The initial uptake of bis(ethylcyclopentadienyl)ruthenium after the inhibitor (dimethylamino)trimethylsilane (100 Pa; a full layer wherever it stays) on bare Ru(0001) versus hydroxylated monoclinic ZrO2(-111), with 4.5 bridging OH per nm² (precursor at 10 Pa) was studied in transition-state theory on r2SCAN+rVV10 (no better than guessing on published processes) (remark: this method missed its lab check on sticking probabilities; first steps on ideal surfaces, not a film's selectivity; this approach missed its lab check on selectivity; uptake on Ru(0001) is rough), where its log10 uptake rate on Ru(0001) minus log10 uptake rate on ZrO2 at 150 °C equals 66.1.